Task: estimate the DD-r2SCAN result for interstitial osmium in silicon (in its lowest form at each charge).
Answer: charge-state +2 relaxation volume, Fermi level pinned to the valence band edge 2.3 Å^3, relaxation volume at charge +2, Fermi level at the bottom of the conduction band -3.1 Å^3, dE_f/dε_∥ ((001) biaxial strain, tension positive, charge state +2, EF = E_VBM) -18 meV/% and formation energy strain slope, uniaxial tension ∥ [110], q = +2, EF − E_VBM = 0 -8 meV/%

Task: estimate the r2SCAN result for gallium-site cobalt in gallium(III) phosphide (in its lowest form at each charge) (remark: not checked against measurements).
Answer: charge-state -1 relaxation volume, Fermi level pinned to the valence band edge -5.3 Å^3, relaxation volume at charge -1, Fermi level at the bottom of the conduction band -2.2 Å^3, dE_f/dε_∥ ((001) biaxial strain, tension positive, charge state -1, EF = E_VBM) 33 meV/% and formation energy strain slope, uniaxial tension ∥ [110], q = -1, EF − E_VBM = 0 16 meV/%

Q: What does HSE06 give for interstitial molybdenum in monoclinic hafnia (in the lowest form on its migration path) (remark: a rival form or path lies close; not checked against measurements)?
A: The charge-state +2 relaxation volume, Fermi level pinned to the valence band edge is 8.2 Å^3 and the relaxation volume at charge +2, Fermi level at the bottom of the conduction band is 8.3 Å^3.

Q: What does r2SCAN give for a complex of a vacant nitrogen site and nitrogen-site phosphorus in gallium(III) nitride (in the lowest form on its migration path) (remark: a rival form or path lies close; a doubtful electronic state; not checked against measurements)?
A: The charge-state +1 relaxation volume, Fermi level pinned to the valence band edge is 13.0 Å^3 and the relaxation volume at charge +1, Fermi level at the bottom of the conduction band is 18.8 Å^3.

Task: estimate the DD-r2SCAN result for a vacancy of As in zinc-blende GaAs (F-43m) (in its lowest form at each charge).
Answer: charge-state +3 relaxation volume, Fermi level pinned to the valence band edge 24.9 Å^3, relaxation volume at charge +3, Fermi level at the bottom of the conduction band 79.6 Å^3, dE_f/dε_∥ ((001) biaxial strain, tension positive, charge state +3, EF = E_VBM) -133 meV/% and formation energy strain slope, uniaxial tension ∥ [110], q = +3, EF − E_VBM = 0 -65 meV/%

Task: estimate the r2SCAN result for a vacant copper site in Cu3Al (Pmmn, orthorhombic) (the 4e Cu site, with the a axis shorter than b).
Answer: point-defect relaxation volume from a 192-site supercell calculation -3.4 Å^3 and distance from the vacancy to the nearest Al atom 2.51 angstrom

Q: What does DD-r2SCAN give for sodium at a substitutional site in diamond (carbon) (in its lowest form at each charge) (remark: the spin is unsure)?
A: The charge-state +1 relaxation volume, Fermi level pinned to the valence band edge is 10.5 Å^3, the relaxation volume at charge +1, Fermi level at the bottom of the conduction band is 11.3 Å^3, the dE_f/dε_∥ ((001) biaxial strain, tension positive, charge state +1, EF = E_VBM) is -547 meV/% and the formation energy strain slope, uniaxial tension ∥ [110], q = +1, EF − E_VBM = 0 is -271 meV/%.

Task: estimate the RPBE result for cobalt-site palladium in B20 cobalt monosilicide (remark: not checked against measurements).
Answer: defect relaxation volume 6.4 Å^3, slope of the defect formation energy versus biaxial strain in the (001) plane (tensile positive) -100 meV/% and strain derivative of the defect formation energy under uniaxial tension along [100] -36 meV/%